Relaxed structures from a DFT study of Zn on Ga's site at the perfect basal screw dislocation in GaN (P63mc)

They can include metastable forms and reference structures, such as a clean host or a free molecule. Learned potentials proposed many of the starting structures, and made any amorphous part.

The defect in the perfect supercell (Ga287N288Zn, net moment 1 μB), relaxed in r2SCAN:
576
Lattice="16.5425 -15.5511 0 16.5425 15.5511 0 0 0 12.7345" pbc="T T T"
N 20.227 -10.999 0.002
N 12.865 -8.418 -0.001
N 18.381 -8.419 0
N 23.896 -8.418 0
Ga 9.189 -7.78 0
Ga 14.703 -7.779 -0.001
Ga 20.218 -7.782 0
N 9.189 -5.827 0.001
N 14.703 -5.825 0
N 20.219 -5.827 0
N 25.734 -5.827 -0.001
Ga 7.35 -5.189 0.002
Ga 12.865 -5.188 0
Ga 18.381 -5.19 0
Ga 23.896 -5.188 -0.001
N 7.35 -3.236 0.003
N 12.865 -3.235 0.001
N 18.381 -3.235 0
N 23.896 -3.235 -0.001
Ga 3.678 -2.591 0.007
Ga 9.188 -2.597 0.002
Ga 14.704 -2.598 0.001
Ga 20.219 -2.598 0
N 3.737 -0.67 0.013
N 9.19 -0.643 0.002
N 14.703 -0.644 0.001
N 20.219 -0.644 -0.001
Ga 7.348 -0.005 0.004
Ga 12.865 -0.005 0.001
Ga 18.38 -0.006 0
N 7.352 1.948 0.003
N 12.866 1.948 0.001
N 18.381 1.947 0
N 23.895 1.948 -0.001
Ga 3.665 2.591 0.006
Ga 9.189 2.587 0.002
Ga 14.704 2.586 0.001
Ga 20.219 2.585 0
N 9.191 4.54 0.001
N 14.704 4.538 0
N 20.219 4.538 0
N 25.733 4.54 -0.001
Ga 7.352 5.179 0.001
Ga 12.866 5.178 0
Ga 18.38 5.176 0
Ga 23.895 5.178 -0.001
N 12.866 7.13 0
N 18.381 7.128 0
N 23.895 7.13 0
Ga 9.191 7.771 0
Ga 14.705 7.768 0
Ga 20.218 7.768 0.001
N 14.704 9.719 -0.001
N 20.219 9.719 0.001
N 18.381 12.311 -0.001
N 15.625 -13.601 1.588
Ga 17.47 -12.96 1.583
N 11.947 -11.01 1.59
N 17.458 -10.999 1.598
Ga 15.623 -10.369 1.59
Ga 21.139 -10.369 1.593
N 10.109 -8.419 1.592
N 15.621 -8.415 1.591
N 21.14 -8.415 1.594
Ga 11.947 -7.78 1.591
Ga 17.462 -7.782 1.591
Ga 22.977 -7.779 1.592
N 6.434 -5.83 1.593
N 11.946 -5.827 1.592
N 17.461 -5.827 1.592
N 22.977 -5.826 1.591
Ga 10.108 -5.189 1.593
Ga 15.623 -5.189 1.592
Ga 21.138 -5.189 1.591
Ga 26.654 -5.188 1.591
N 4.598 -3.246 1.599
N 10.108 -3.235 1.594
N 15.623 -3.235 1.592
N 21.138 -3.235 1.591
N 26.654 -3.235 1.59
Ga 6.43 -2.596 1.596
Ga 11.946 -2.597 1.593
Ga 17.461 -2.598 1.592
Ga 22.977 -2.597 1.591
Ga 28.493 -2.596 1.589
N 0.896 -0.672 1.647
N 6.445 -0.644 1.603
N 11.947 -0.643 1.593
N 17.461 -0.644 1.592
N 22.976 -0.644 1.59
N 28.491 -0.643 1.587
Ga 4.596 -0.007 1.589
Ga 10.108 -0.005 1.594
Ga 15.623 -0.006 1.592
Ga 21.138 -0.006 1.591
Ga 26.653 -0.004 1.588
Ga 32.178 -0.003 1.579
N 4.598 1.95 1.595
N 10.109 1.948 1.594
N 15.623 1.947 1.592
N 21.138 1.947 1.591
N 26.653 1.949 1.59
Ga 6.432 2.588 1.595
Ga 11.947 2.587 1.593
Ga 17.461 2.585 1.592
Ga 22.976 2.586 1.591
Ga 28.492 2.588 1.588
N 6.436 4.542 1.594
N 11.947 4.54 1.592
N 17.461 4.537 1.592
N 22.976 4.539 1.591
Ga 10.109 5.179 1.593
Ga 15.624 5.177 1.592
Ga 21.138 5.176 1.592
Ga 26.652 5.179 1.59
N 10.11 7.133 1.592
N 15.624 7.129 1.592
N 21.138 7.129 1.592
Ga 11.948 7.771 1.591
Ga 17.462 7.768 1.591
Ga 22.975 7.769 1.592
N 11.949 9.724 1.591
N 17.462 9.719 1.592
Ga 15.625 10.358 1.589
Ga 21.137 10.358 1.594
N 15.622 12.308 1.589
Ga 17.465 12.957 1.594
N 18.382 -13.601 3.184
Ga 14.709 -12.964 3.179
N 14.704 -11.01 3.183
N 20.22 -11.008 3.185
Ga 12.867 -10.372 3.182
Ga 18.381 -10.369 3.184
N 12.866 -8.418 3.183
N 18.382 -8.415 3.185
N 23.896 -8.418 3.184
Ga 9.19 -7.781 3.184
Ga 14.704 -7.779 3.183
Ga 20.22 -7.778 3.185
N 9.19 -5.827 3.185
N 14.703 -5.826 3.184
N 20.219 -5.825 3.184
N 25.734 -5.826 3.183
Ga 7.351 -5.189 3.185
Ga 12.865 -5.188 3.184
Ga 18.38 -5.189 3.183
Ga 23.896 -5.188 3.183
N 7.353 -3.237 3.187
N 12.865 -3.235 3.185
N 18.38 -3.235 3.184
N 23.896 -3.235 3.183
N 29.411 -3.235 3.181
Ga 3.677 -2.599 3.186
Ga 9.189 -2.597 3.186
Ga 14.704 -2.597 3.184
Ga 20.219 -2.598 3.183
Ga 25.735 -2.596 3.182
N 3.681 -0.645 3.189
N 9.194 -0.643 3.188
N 14.704 -0.644 3.184
N 20.218 -0.644 3.183
N 25.734 -0.643 3.18
N 31.245 -0.643 3.18
Ga 1.841 -0.004 3.176
Ga 7.355 -0.003 3.19
Ga 12.866 -0.005 3.185
Ga 18.38 -0.006 3.183
Ga 23.895 -0.005 3.182
Ga 29.409 -0.003 3.177
N 12.866 1.948 3.185
N 18.38 1.947 3.184
N 23.896 1.948 3.182
N 29.41 1.949 3.18
N 7.354 1.95 3.188
Ga 3.676 2.587 3.184
Ga 9.19 2.588 3.186
Ga 14.704 2.586 3.184
Ga 20.219 2.585 3.183
Ga 25.734 2.587 3.182
N 9.192 4.541 3.185
N 14.704 4.539 3.184
N 20.219 4.538 3.184
N 25.733 4.54 3.182
Ga 7.353 5.18 3.185
Ga 12.866 5.178 3.184
Ga 18.38 5.176 3.184
Ga 23.895 5.178 3.183
N 12.867 7.131 3.184
N 18.381 7.128 3.184
N 23.895 7.131 3.184
Ga 9.191 7.771 3.184
Ga 14.705 7.769 3.183
Ga 20.219 7.767 3.185
N 14.705 9.722 3.183
N 20.22 9.717 3.186
Ga 12.869 10.363 3.182
Ga 18.383 10.358 3.184
N 18.385 12.306 3.187
Ga 14.709 12.955 3.179
N 15.625 -13.602 4.772
Ga 17.464 -12.963 4.773
N 11.947 -11.01 4.774
N 17.462 -11.009 4.776
Ga 15.624 -10.372 4.774
Ga 21.138 -10.371 4.776
N 10.109 -8.419 4.776
N 15.623 -8.418 4.775
N 21.139 -8.417 4.776
Ga 11.947 -7.78 4.775
Ga 17.462 -7.779 4.776
Ga 22.976 -7.78 4.776
N 6.433 -5.828 4.777
N 11.946 -5.827 4.776
N 17.461 -5.825 4.776
N 22.977 -5.826 4.775
Ga 10.108 -5.189 4.776
Ga 15.623 -5.188 4.776
Ga 21.138 -5.188 4.775
Ga 26.653 -5.188 4.774
N 4.597 -3.237 4.78
N 10.109 -3.235 4.778
N 15.623 -3.235 4.776
N 21.138 -3.235 4.775
N 26.654 -3.235 4.774
Ga 6.433 -2.597 4.778
Ga 11.947 -2.597 4.777
Ga 17.461 -2.597 4.776
Ga 22.977 -2.597 4.774
Ga 28.493 -2.596 4.773
N 0.922 -0.644 4.781
N 6.436 -0.643 4.78
N 11.948 -0.643 4.778
N 17.461 -0.644 4.776
N 22.976 -0.644 4.774
N 28.491 -0.643 4.771
Ga 4.596 -0.004 4.777
Ga 10.11 -0.004 4.779
Ga 15.623 -0.006 4.776
Ga 21.138 -0.006 4.774
Ga 26.652 -0.004 4.772
Ga 32.171 -0.005 4.769
N 4.596 1.95 4.778
N 10.109 1.949 4.778
N 15.623 1.947 4.776
N 21.138 1.947 4.775
N 26.653 1.949 4.773
Ga 6.433 2.589 4.778
Ga 11.947 2.587 4.777
Ga 17.461 2.585 4.776
Ga 22.976 2.586 4.774
Ga 28.491 2.588 4.773
N 6.434 4.542 4.777
N 11.948 4.54 4.776
N 17.461 4.538 4.776
N 22.976 4.539 4.775
Ga 10.11 5.18 4.777
Ga 15.623 5.177 4.776
Ga 21.138 5.177 4.776
Ga 26.652 5.179 4.774
N 10.111 7.133 4.776
N 15.624 7.13 4.776
N 21.138 7.129 4.777
Ga 11.949 7.771 4.775
Ga 17.462 7.768 4.776
Ga 22.975 7.77 4.776
N 11.949 9.724 4.774
N 17.462 9.72 4.776
Ga 15.625 10.363 4.774
Ga 21.137 10.361 4.777
N 15.626 12.316 4.773
Ga 17.465 12.955 4.774
N 18.382 -13.6 6.366
Ga 14.706 -12.964 6.365
N 14.704 -11.01 6.365
N 20.219 -11.009 6.368
Ga 12.867 -10.372 6.365
Ga 18.38 -10.371 6.367
N 12.866 -8.418 6.367
N 18.381 -8.417 6.367
N 23.896 -8.418 6.368
Ga 9.189 -7.78 6.367
Ga 14.704 -7.78 6.367
Ga 20.219 -7.78 6.367
N 9.189 -5.827 6.368
N 14.703 -5.826 6.367
N 20.219 -5.826 6.367
N 25.734 -5.826 6.366
Ga 7.351 -5.189 6.369
Ga 12.865 -5.189 6.368
Ga 18.381 -5.188 6.367
Ga 23.896 -5.188 6.367
N 7.352 -3.235 6.371
N 12.865 -3.235 6.369
N 18.381 -3.235 6.367
N 23.896 -3.235 6.366
N 29.411 -3.235 6.365
Ga 3.676 -2.596 6.37
Ga 9.189 -2.597 6.37
Ga 14.704 -2.597 6.368
Ga 20.219 -2.597 6.367
Ga 25.734 -2.597 6.365
N 3.679 -0.643 6.37
N 9.19 -0.643 6.37
N 14.704 -0.644 6.368
N 20.219 -0.644 6.367
N 25.732 -0.643 6.363
N 31.247 -0.643 6.361
Ga 1.841 -0.001 6.366
Ga 7.351 -0.004 6.371
Ga 12.866 -0.005 6.369
Ga 18.38 -0.006 6.367
Ga 23.894 -0.005 6.365
Ga 29.41 -0.004 6.363
N 7.352 1.949 6.371
N 12.866 1.948 6.369
N 18.38 1.947 6.367
N 23.895 1.948 6.366
N 29.409 1.949 6.364
Ga 3.676 2.589 6.369
Ga 9.19 2.588 6.37
Ga 14.704 2.586 6.368
Ga 20.219 2.585 6.367
Ga 25.733 2.587 6.365
N 9.191 4.541 6.368
N 14.704 4.539 6.367
N 20.218 4.538 6.367
N 25.732 4.54 6.366
Ga 7.352 5.18 6.369
Ga 12.867 5.179 6.368
Ga 18.381 5.177 6.367
Ga 23.894 5.178 6.367
N 12.867 7.132 6.367
N 18.381 7.129 6.367
N 23.894 7.131 6.368
Ga 9.191 7.771 6.367
Ga 14.705 7.771 6.367
Ga 20.218 7.769 6.368
N 14.705 9.724 6.366
N 20.219 9.722 6.369
Ga 12.868 10.363 6.366
Ga 18.381 10.362 6.368
N 18.381 12.314 6.368
Ga 14.707 12.955 6.365
N 0.919 -0.643 7.948
N 15.623 -13.602 7.955
Ga 17.462 -12.963 7.96
N 11.946 -11.01 7.957
N 17.461 -11.009 7.957
Ga 15.623 -10.372 7.957
Ga 21.137 -10.371 7.961
N 10.108 -8.418 7.959
N 15.623 -8.417 7.958
N 21.139 -8.417 7.959
Ga 11.947 -7.78 7.959
Ga 17.461 -7.779 7.958
Ga 22.976 -7.78 7.96
N 6.432 -5.828 7.96
N 11.946 -5.827 7.959
N 17.461 -5.825 7.958
N 22.977 -5.826 7.959
Ga 10.108 -5.189 7.96
Ga 15.623 -5.188 7.959
Ga 21.138 -5.188 7.959
Ga 26.653 -5.188 7.958
N 4.595 -3.236 7.962
N 10.108 -3.235 7.962
N 15.623 -3.235 7.96
N 21.138 -3.235 7.958
N 26.652 -3.235 7.957
Ga 6.431 -2.596 7.962
Ga 11.946 -2.597 7.961
Ga 17.461 -2.597 7.959
Ga 22.977 -2.597 7.958
Ga 28.491 -2.596 7.957
N 6.432 -0.643 7.963
N 11.946 -0.643 7.961
N 17.461 -0.644 7.959
N 22.976 -0.644 7.957
N 28.486 -0.643 7.952
Ga 4.592 -0.004 7.964
Ga 10.108 -0.004 7.961
Ga 15.623 -0.006 7.96
Ga 21.138 -0.006 7.958
Ga 26.651 -0.004 7.955
Ga 32.167 -0.006 7.956
N 4.594 1.95 7.962
N 10.109 1.949 7.962
N 15.623 1.947 7.96
N 21.138 1.947 7.958
N 26.651 1.949 7.957
Ga 6.431 2.588 7.962
Ga 11.947 2.587 7.961
Ga 17.461 2.585 7.959
Ga 22.976 2.586 7.958
Ga 28.49 2.588 7.956
N 6.433 4.541 7.96
N 11.947 4.54 7.96
N 17.461 4.538 7.959
N 22.976 4.539 7.958
Ga 10.109 5.179 7.96
Ga 15.623 5.177 7.959
Ga 21.137 5.177 7.959
Ga 26.651 5.179 7.958
N 10.11 7.133 7.959
N 15.623 7.13 7.958
N 21.138 7.13 7.959
Ga 11.948 7.771 7.959
Ga 17.462 7.769 7.959
Ga 22.975 7.77 7.96
N 11.948 9.724 7.957
N 17.461 9.72 7.958
Ga 15.625 10.363 7.958
Ga 21.136 10.362 7.961
N 15.624 12.316 7.958
Ga 17.463 12.957 7.961
N 18.379 -13.601 9.549
Ga 14.705 -12.964 9.549
N 14.702 -11.009 9.548
Ga 12.866 -10.372 9.549
Ga 18.379 -10.369 9.55
N 18.381 -8.414 9.549
N 23.896 -3.235 9.55
N 29.408 -3.236 9.548
Ga 25.734 -2.597 9.549
N 25.733 -0.643 9.548
N 31.233 -0.643 9.539
Ga 23.895 -0.005 9.549
Ga 29.405 -0.003 9.544
N 23.895 1.948 9.55
N 29.407 1.95 9.547
Ga 25.733 2.587 9.549
N 25.733 4.54 9.55
N 14.704 9.721 9.549
Ga 12.868 10.363 9.549
N 18.382 12.307 9.548
N 20.218 -11.009 9.552
N 12.865 -8.418 9.55
N 23.896 -8.418 9.551
Ga 9.189 -7.78 9.551
Ga 14.704 -7.779 9.55
Ga 20.219 -7.779 9.551
N 9.189 -5.827 9.552
N 14.703 -5.826 9.55
N 20.219 -5.825 9.55
N 25.734 -5.827 9.55
Ga 7.35 -5.189 9.553
Ga 12.865 -5.188 9.551
Ga 18.38 -5.189 9.551
Ga 23.896 -5.188 9.55
N 7.351 -3.235 9.554
N 12.865 -3.235 9.552
N 18.381 -3.235 9.551
Ga 3.673 -2.596 9.556
Ga 9.188 -2.597 9.554
Ga 14.704 -2.597 9.552
Ga 20.219 -2.598 9.551
N 3.673 -0.644 9.554
N 9.189 -0.643 9.553
N 14.703 -0.644 9.552
N 20.219 -0.644 9.55
Ga 1.827 -0.005 9.557
Ga 7.35 -0.003 9.552
Ga 12.866 -0.005 9.552
Ga 18.381 -0.006 9.551
N 7.351 1.95 9.553
N 12.866 1.948 9.552
N 18.381 1.947 9.551
Ga 3.672 2.587 9.557
Ga 9.189 2.588 9.554
Ga 14.704 2.586 9.552
Ga 20.219 2.585 9.55
N 9.191 4.541 9.552
N 14.704 4.539 9.551
N 20.219 4.538 9.551
Ga 7.352 5.179 9.552
Ga 12.866 5.178 9.551
Ga 18.38 5.176 9.551
Ga 23.895 5.178 9.55
N 12.866 7.131 9.551
N 18.38 7.129 9.551
N 23.894 7.131 9.551
Ga 9.191 7.771 9.551
Ga 14.705 7.769 9.55
Ga 20.218 7.768 9.551
N 20.219 9.719 9.551
Ga 18.38 10.36 9.551
Ga 14.706 12.957 9.551
N 15.622 -13.601 11.137
N 11.947 -11.01 11.141
N 17.457 -10.997 11.135
Ga 15.623 -10.369 11.139
Ga 21.138 -10.369 11.143
N 10.108 -8.419 11.143
N 15.621 -8.414 11.142
N 21.139 -8.415 11.142
Ga 11.947 -7.78 11.142
Ga 17.462 -7.782 11.143
Ga 22.976 -7.779 11.143
N 6.433 -5.829 11.144
N 11.946 -5.826 11.143
N 17.461 -5.827 11.142
N 22.977 -5.826 11.142
Ga 10.108 -5.189 11.144
Ga 15.623 -5.189 11.143
Ga 21.138 -5.189 11.143
Ga 26.653 -5.188 11.142
N 4.595 -3.243 11.142
N 10.108 -3.235 11.145
N 15.623 -3.235 11.143
N 21.138 -3.235 11.142
N 26.653 -3.235 11.141
Ga 6.428 -2.596 11.147
Ga 11.946 -2.597 11.144
Ga 17.461 -2.598 11.143
Ga 22.977 -2.597 11.142
Ga 28.492 -2.596 11.14
N 0.886 -0.666 11.091
N 6.435 -0.643 11.143
N 11.946 -0.643 11.144
N 17.461 -0.644 11.143
N 22.976 -0.644 11.141
N 28.489 -0.643 11.139
Ga 10.107 -0.004 11.145
Ga 15.623 -0.006 11.143
Ga 21.138 -0.006 11.142
Ga 26.652 -0.004 11.14
Ga 32.175 -0.007 11.13
N 4.594 1.95 11.145
N 10.108 1.948 11.145
N 15.623 1.947 11.143
N 21.138 1.947 11.142
N 26.652 1.949 11.141
Ga 6.429 2.587 11.147
Ga 11.947 2.587 11.144
Ga 17.461 2.585 11.143
Ga 22.976 2.586 11.142
Ga 28.491 2.588 11.14
N 6.435 4.541 11.143
N 11.947 4.539 11.143
N 17.461 4.537 11.143
N 22.976 4.539 11.142
Ga 10.109 5.179 11.144
Ga 15.623 5.177 11.143
Ga 21.137 5.177 11.143
Ga 26.652 5.179 11.142
N 10.11 7.132 11.143
N 15.623 7.129 11.142
N 21.138 7.129 11.143
Ga 11.948 7.77 11.143
Ga 17.462 7.768 11.143
Ga 22.975 7.769 11.143
N 11.948 9.723 11.141
N 17.462 9.719 11.142
Ga 15.624 10.36 11.141
Ga 21.136 10.359 11.144
N 15.619 12.307 11.14
Ga 17.459 12.967 11.14
Ga 17.466 -12.96 11.152
Ga 4.583 -0.004 11.153
N 18.38 -13.537 12.731
Ga 14.71 -12.964 12.73
N 14.704 -11.009 12.733
Ga 12.867 -10.372 12.732
Ga 18.38 -10.379 12.733
N 29.41 -3.236 12.732
Ga 25.734 -2.597 12.733
N 25.733 -0.643 12.732
N 31.248 -0.644 12.728
Zn 1.837 0.01 12.719
Ga 23.895 -0.005 12.733
Ga 29.413 -0.004 12.728
N 29.41 1.949 12.731
Ga 25.734 2.587 12.732
Ga 12.869 10.362 12.733
Ga 18.38 10.363 12.733
Ga 14.709 12.954 12.731
